DFT results

At the DFT-LDA level, Cd₂HfO₄ (C2/m) (+2.25% biaxial strain parallel to (001)) shows a volume of 13 Å³ per atom.
At the GGA-PBEsol level, CLu₃Mg (Pm3̄m) (remark: without LO-TO splitting) shows a top optical phonon of 296 cm⁻¹.
According to GGA-PBEsol, CaLiP (P6₃/mmc) has an elastic constant C13 of 26.25 GPa, an elastic constant C33 of 78.15 GPa, an elastic constant C44 of 46.27 GPa, a Poisson's ratio (Hill average) of 0.174, a longitudinal speed of sound in a polycrystal of 6.977 km/s and a transverse speed of sound in a polycrystal of 4.384 km/s.
At the HISS+SOC level, As₃Ga₈P₄Sb (P3m1) shows a mean electron mass of 0.19 electron masses.
According to PET-OMAD-S (machine-learned potential), AsCsK₂ (Fm3̄m) has a volume of 34 Å³ per atom.
According to HSE, AsBa₄BiO₈ (Cmmm) (uniaxial strain ε = -0.75% along [100]) (remark: without LO-TO splitting) has a top optical phonon of 699 cm⁻¹.
According to r²SCAN, rubidium dibromoiodide (P6₃/mmc) (remark: doubtful) has a hole mass (harmonic mean over directions) of 2.108 m_e.
According to B1WC, BaYF5 (P4/mmm) has a calculated band gap of 8.4 eV.
At the r2SCAN+SOC level, CaO₆Rh₂ (P3̄1m) shows a largest spin moment on one atom of 0.976 μB and a largest orbital moment on one atom, in size of 0.023 μB.
At the HSEsol level, KLiCu2Br4 (I222) shows a calculated band gap of 3.3 eV.
According to MACE-MPA-0 (machine-learned potential), HfZrCo2Zn (Imm2) (+0.75% uniaxial strain along [010]) (remark: without LO-TO splitting) has a top optical phonon of 247 cm⁻¹.
According to GGA-PBEsol, GaAl6Sb3As4 (C2/m) has a lowest optical phonon at the zone centre (negative if imaginary) of 46.56 cm⁻¹.
At the MS0 level, Al₂GaSb₃ (I4̄m2) shows a volume of 29 Å³ per atom.
At the GGA-PBEsol level, Cd₃HgS₂Se₂ (R3m) (+3% biaxial strain parallel to (101̄0)) (remark: without LO-TO splitting) shows a top optical phonon of 271 cm⁻¹.
At the GAM level, AgCu₃Sn₂Y₄ (Cm) (remark: doubtful: it relaxed to a cell whose proportions differ from the given one's by over 8%) shows an energy of formation of -0.3 eV per atom.
At the r2SCAN+D3(BJ) level, CdI2-type hafnium disulfide (uniaxial strain ε = -4.5% along [112̄0]) shows a calculated smallest direct gap of 1.850 eV.